DFT results

At the r2SCAN+rVV10 level, K2 Pd1 Pt2 Se4 in Fmmm, #69 shows a volume of 25.5 Å³ per atom.
At the GGA-PBEsol level, ordered Cs₁.₅Na₀.₅Te in Cmcm, #63 shows a volume of 48.1 Å³ per atom.
According to r²SCAN, K3NbO4 in Pmn21 has a largest coupling of a longitudinal thickness vibration of 16.8 %, a largest longitudinal piezoelectric strain coefficient of 49.1 pC/N, a largest longitudinal piezoelectric stress coefficient of 0.56 C/m², a largest transverse coefficient e31,f of a clamped film of 0.70 C/m², a largest longitudinal piezoelectric voltage coefficient of 577.9 mV m/N and a largest harvesting figure e31,f²/ε of 8.3 GPa.
At the r²SCAN level, La1 Mg1 O1 Sb1 in P4/nmm, #129 shows a volume of 22.9 Å³ per atom.
At the r²SCAN level, NaNO3 in R3m shows a formation energy of -0.97 eV per atom. Measurements on NaNO3 (R-3c) find a formation enthalpy of -467.9 kJ/mol (298 K).
At the the Wannier-Mott model (on r2SCAN's masses and permittivity) level, As1 K2 Sb1 Se4 in C2, #5 shows a binding energy of the exciton by the Wannier-Mott model of 0.121 eV and a radius of the exciton by the Wannier-Mott model of 10.3 Å.
At the r2SCAN+rVV10 level, Hg1 Tl3 in R-3m, #166 shows a density of 12.11 g/cm³, an energy above competing phases of 27 meV/atom, a cohesive energy of 1.94 eV/atom and a states at Fermi level of 0.52 per eV per atom.
At the r2SCAN+rVV10 level, F14 H20 O7 Si17 in P1, #1 shows a volume of 14.7 Å³ per atom.
At the r²SCAN level, Be2 Pd3 in I4/mmm, #139 shows a net magnetic moment of 0.00 μB per atom.
According to HSE06, of the electrons alone, at long wavelengths, rubidium hexatitanate (Rb₂Ti₆O₁₃) in C2/m, #12 has a birefringence of 0.188 and a refractive index of 2.094.
According to r²SCAN, Al1 Cu1 Li2 Si2 in P-4m2, #115 has a volume of 16.0 Å³ per atom.
According to r2SCAN+U, Ac1 Li1 Mo3 O8 in P3m1, #156 has a quadrupole coupling of ⁷Li of 0.235 MHz.
At the r2SCAN+rVV10 level, TlZnMoO4(OH) in Pna21 shows a volume of 14.3 Å³ per atom.
According to r²SCAN, PtTe2 in P-3m1 has a root-mean-square Fermi velocity of 6.70 10⁵ m/s and a mean plasma frequency within the layers in r2SCAN of 4.57 eV.
According to r2SCAN+rVV10, Se2 Sn1 Te5 Y2 in Cmcm, #63 has a computed band gap of 0.00 eV.
At the r2SCAN+rVV10 level, HgTi2Si2N5 in P-3m1 shows a formation energy of -1.37 eV per atom.